Simulation summary

1. WNbS4 in P-6m2, hexagonal, nitrogen incorporated on the sulfur sublattice (next to 3 W), 1-in-16 replacement: PBE (remark: doubtful: it includes the strain energy of another functional's geometry) substitution energy E_sub 1.6 eV
2. hexagonal close-packed metallic lithium, substitutional tungsten impurity, 1-in-48 replacement: PET-MAD-S 1.6 (machine-learned potential) substitution energy E_sub 4.5 eV
3. ordered MoS0.75Te1.25 in Pm, monoclinic, selenium incorporated on the sulfur sublattice (site 3 of 3), 1-in-6 replacement: PET-MAD-S 1.6 (machine-learned potential) (remark: doubtful: it includes the strain energy of another functional's geometry) substitution energy E_sub 0.3 eV
4. AlMg4Sb in R-3m, rhombohedral, silver incorporated on the magnesium sublattice (10-fold site), 1-in-16 replacement: PBEsol substitution energy E_sub 0.0 eV
5. CSi3 in P3m1, trigonal, arsenic incorporated on the silicon sublattice (next to 1 C), 1-in-27 replacement: rev-vdW-DF2 (remark: doubtful: it includes the strain energy of another functional's geometry) substitution energy E_sub 1.0 eV
6. ordered Sn0.5Si0.5O2 in Cmmm, orthorhombic, antimony incorporated on the tin sublattice, 1-in-4 replacement: LAK (remark: doubtful: it includes the strain energy of another functional's geometry) substitution energy E_sub 2.9 eV
7. TaHf3Se7Te in P3m1, trigonal, antimony incorporated on the tantalum sublattice, 1-in-4 replacement: rVV10 substitution energy E_sub 1.1 eV
8. W3MoSi8 in Cmmm, Fe substituting for W (site 1 of 2), 1 in 9: r2SCAN (remark: doubtful) substitution energy E_sub 1.3 eV
9. ordered RuGe0.25Si0.75 in R3, rhombohedral, boron incorporated on the silicon sublattice, 1-in-12 replacement: r2SCAN+SOC (remark: doubtful: it includes the strain energy of another functional's geometry) substitution energy E_sub 1.8 eV
10. TiWPd2Si4 in P4/mmm, Cu substituting for Pd (14-fold site), 1 in 8: rev-vdW-DF2 (remark: doubtful: it includes the strain energy of another functional's geometry) substitution energy E_sub 0.9 eV
11. Co5O8 in F-43m, cubic, zinc incorporated on the cobalt sublattice (4-fold site), 1-in-10 replacement: r2SCAN (remark: doubtful: it includes the strain energy of another functional's geometry) substitution energy E_sub -0.7 eV
12. Ni3CoSi4 in R3, rhombohedral, germanium incorporated on the silicon sublattice (next to 1 Co, 6 Ni and 6 Si), 1-in-16 replacement: MACE-MPA-0 (machine-learned potential) substitution energy E_sub 0.7 eV
13. PbSiC2 in P3m1, Ga substituting for Si (site 2 of 3), 1 in 9: SCAN (remark: doubtful: it includes the strain energy of another functional's geometry) substitution energy E_sub 0.9 eV
14. cubic strontium titanium oxide, barium incorporated on the strontium sublattice, 1-in-8 replacement: MACE-MPA-0 (machine-learned potential) (remark: doubtful: the cell's symmetry or starting geometry may have kept it from a lower structure) substitution energy E_sub 0.4 eV
15. ordered Hf0.75Zr0.25N in Pm-3m, cubic, tantalum incorporated on the zirconium sublattice, 1-in-4 replacement: SevenNet-0 (machine-learned potential) substitution energy E_sub 1.4 eV
16. CuPt-ordered InGaSb2 in R3m, Sn substituting for In, 1 in 7: RPBE (remark: doubtful) substitution energy E_sub 0.3 eV
17. ordered W0.8Mo0.2N in P-6m2, hexagonal, oxygen incorporated on the nitrogen sublattice (site 1 of 3), 1-in-20 replacement: r2SCAN (remark: doubtful: the cells may differ in a second way, such as a distortion that only some of them made, so their differences needn't come from the stated change) substitution energy E_sub -0.2 eV
18. platinum ditelluride (PtTe2) in P-3m1, trigonal, arsenic incorporated on the tellurium sublattice, 1-in-18 replacement: PBEsol substitution energy E_sub 0.2 eV
19. Ta4NbC5 in R-3m, Cl substituting for C (site 2 of 3), 1 in 20: MACE-MPA-0 (machine-learned potential) substitution energy E_sub 2.9 eV
20. SnSi2 in I-4m2, tetragonal, bismuth incorporated on the tin sublattice, 1-in-10 replacement: PBE (remark: doubtful: it includes the strain energy of another functional's geometry) substitution energy E_sub 1.1 eV
21. AlRh3 in P63/mmc, hexagonal, cadmium incorporated on the aluminum sublattice, 1-in-6 replacement: WC (remark: doubtful: it includes the strain energy of another functional's geometry) substitution energy E_sub 2.1 eV
22. Li3Au in Fm-3m, cubic, platinum incorporated on the gold sublattice, 1-in-8 replacement: SevenNet-l3i5 (machine-learned potential) substitution energy E_sub -0.1 eV
23. layered hexagonal AlN in P63/mmc, C substituting for N, 1 in 24: PBEsol substitution energy E_sub 4.7 eV
24. Al3Sb2As in P3m1, Ge substituting for Al (next to 1 As and 3 Sb), 1 in 12: PBE+D3 (remark: doubtful: it includes the strain energy of another functional's geometry) substitution energy E_sub 1.1 eV
25. gallium(III) arsenide (GaAs) in P3m1, trigonal, cadmium incorporated on the gallium sublattice, 1-in-18 replacement: PBE (remark: doubtful) substitution energy E_sub 1.0 eV
26. In5Ga2P7 in Cm, Pb substituting for In (site 3 of 3), 1 in 10: PBE+D3(BJ) (remark: doubtful: it includes the strain energy of another functional's geometry) substitution energy E_sub 1.5 eV
27. La2Bi in I4/mmm, Ta substituting for La (5-fold site), 1 in 20: PBE substitution energy E_sub 4.0 eV
28. chalcopyrite silver aluminium telluride, indium incorporated on the aluminum sublattice, 1-in-10 replacement: r2SCAN+D3(BJ)-ATM (remark: doubtful: it includes the strain energy of another functional's geometry) substitution energy E_sub 0.3 eV
29. GeSi7 in Amm2, Bi substituting for Ge, 1 in 4: LDA (remark: doubtful: it includes the strain energy of another functional's geometry) substitution energy E_sub 1.4 eV
30. Ti3Se4Te2 in P-3m1, trigonal, arsenic incorporated on the tellurium sublattice, 1-in-8 replacement: MACE-MPA-0 (machine-learned potential) (remark: doubtful: it includes the strain energy of another functional's geometry) substitution energy E_sub 0.6 eV
31. gallium-I, substitutional magnesium impurity, 1-in-32 replacement: MACE-MPA-0 (machine-learned potential) substitution energy E_sub 0.0 eV
32. GST124 (GeSb2Te4) in R3m, rhombohedral, phosphorus incorporated on the tellurium sublattice (next to 3 Sb), 1-in-16 replacement: r2SCAN substitution energy E_sub 0.7 eV